Compound; Space group; Method; net magnetization [Bohr magnetons per atom]
NiMnS₂; P3m1, No. 156; r2SCAN meta-GGA; 0.00
NaFeSiF₇; Imma, No. 74; r2SCAN meta-GGA; 0.00
Y₃Mn₃Te₈; R3̄m, No. 166; DFT (PBE); 0.29
Ti₃Ta₂Ge₃; P6₃/mcm, No. 193; r2SCAN meta-GGA; 0.00
Li₃CuMo₂O₈; R3̄m, No. 166; DFT (PBEsol); 0.00
Na₅AgBi₂; Pmmn, No. 59; r2SCAN+rVV10; 0.00
MnI₂ (manganese(II) iodide); P4₂/nmc, No. 137; r2SCAN+rVV10; 0.00
CaCu₄Ga; P6̄m2, No. 187; r2SCAN meta-GGA; 0.00